Computed values

At the r²SCAN level, LiCdPTe4 (I-4) (-1.6% uniaxial strain along [110]) (remark: without LO-TO splitting) shows a highest zone-center phonon frequency of 354 cm⁻¹.